1. CH3CH(CH3)OH* → CH3C(CH3)OH* + H* on Ir(111) precovered with 2.9 CH2CHCH2/nm², 1.03 nm² surface supercell: harmonic transition-state theory on rev-vdW-DF2 (remark: this method missed its lab check on clean surfaces' barriers; the layer rearranges into a higher form than its reference, and a lower one may exist; may be too fast, as any rise to the separated fragments isn't counted) log10(k_1/s⁻¹), forward step, T = 200 °C 2.8, log10(k_1/s⁻¹), forward step, T = 300 °C 4.6, log10(k_1/s⁻¹), forward step, T = 400 °C 5.9, log10 of the reactive sticking coefficient at 300 °C, neglecting site blocking by the layer -7.5
2. O*-assisted transformation of Rh(acac)3* into Rh(CH3C(O)CHC(CH2)O)(acac)2* and OH* on Rh(100), acac: acetylacetonate: harmonic transition-state theory on rev-vdW-DF2 (remark: this method missed its lab check on barriers) log10 of the site-normalized forward rate constant in s⁻¹ at unit coverages, 200 °C 4.3, log10 of the site-normalized forward rate constant in s⁻¹ at unit coverages, 300 °C 5.8, log10 of the site-normalized forward rate constant in s⁻¹ at unit coverages, 400 °C 6.8, base-10 logarithm of the per-site reverse rate constant in s⁻¹ at 300 °C and unit coverages -10.2
3. reaction N2* → 2 N* on Al/Cu-terminated η2-CuAl(001) (axes b < c < a): harmonic transition-state theory on RPBE//rev-vdW-DF2 (remark: the reactant is unbound in this method, so this means little) log10(k_1/s⁻¹), forward step, T = 200 °C -10.4, log10(k_1/s⁻¹), forward step, T = 300 °C -6.6, log10(k_1/s⁻¹), forward step, T = 400 °C -4.0
4. reaction Ru(tmm)(CO)3* → Ru(tmm)(CO)2* + CO* on Ru(10-15) precovered with 8.9 NH per nm², 1.69 nm² cell, tmm: trimethylenemethane: harmonic transition-state theory on rev-vdW-DF2 (remark: this method missed its lab check on clean surfaces' barriers; may be too fast, as any rise to the separated fragments isn't counted) log10(k_1/s⁻¹), forward step, T = 200 °C 11.4, log10(k_1/s⁻¹), forward step, T = 300 °C 11.7, log10(k_1/s⁻¹), forward step, T = 400 °C 11.8, log10 of the reactive sticking coefficient at 300 °C, neglecting site blocking by the layer 0.0
5. CH3CH(CH3)OH* → CH3C(CH3)OH* + H* on Mo(110) precovered with 1.7 C6H6/nm², 1.75 nm² surface supercell: harmonic transition-state theory on RPBE//rev-vdW-DF2 (remark: may be too fast, as any rise to the separated fragments isn't counted; the reactant is unbound in this method, so this means little) log10(k_1/s⁻¹), forward step, T = 200 °C 2.6, log10(k_1/s⁻¹), forward step, T = 300 °C 4.3, log10(k_1/s⁻¹), forward step, T = 400 °C 5.6
6. dissociation of Al(CH3CH(CH2)CH3)F2* into Al(CH3CH(CH2)CH3)F* and F* on Al-terminated NiAl(100): harmonic transition-state theory on optB88-vdW//rev-vdW-DF2 (remark: the same calculation in rev-vdW-DF2 missed its lab check on barriers) log10(k_1/s⁻¹), forward step, T = 200 °C 9.1, log10(k_1/s⁻¹), forward step, T = 300 °C 9.8, log10(k_1/s⁻¹), forward step, T = 400 °C 10.3, base-10 logarithm of the per-site reverse rate constant in s⁻¹ at 300 °C and unit coverages 9.7, log10 of the reactive sticking probability at 300 °C 0.0
7. reaction Si3H8(a) + F(a) → SiH3SiH2SiH2(a) + HF(a) on Si-terminated (111) C54-TiSi2 precovered to 13.2 F per nm², 1.36 nm² surface supercell: harmonic transition-state theory on rev-vdW-DF2 (remark: this method missed its lab check on clean surfaces' barriers; the surface itself rearranges; the layer rearranges into a lower form than its reference; it may split as it lands; the layer has a lower arrangement that the search missed; the barrier may be too high, as the path starts above the reactants' lowest state; the search may have missed a lower arrangement of the layer; may include a further rebuilding of the surface; the layer is metastable; may be too fast, as any rise to the separated fragments isn't counted) log10 of the site-normalized forward rate constant in s⁻¹ at unit coverages, 200 °C -14.4, log10 of the site-normalized forward rate constant in s⁻¹ at unit coverages, 300 °C -9.8, log10 of the site-normalized forward rate constant in s⁻¹ at unit coverages, 400 °C -6.6
8. the reaction Ru(C2H5)Cl3* → Ru(C2H4)Cl3* + H* on Al/Ru-terminated RuAl(110): harmonic transition-state theory on optB88-vdW//rev-vdW-DF2 (remark: the same calculation in rev-vdW-DF2 missed its lab check on barriers) log10(k_1/s⁻¹), forward step, T = 200 °C 6.1, log10(k_1/s⁻¹), forward step, T = 300 °C 7.3, log10(k_1/s⁻¹), forward step, T = 400 °C 8.1, base-10 logarithm of the per-site reverse rate constant in s⁻¹ at 300 °C and unit coverages 5.3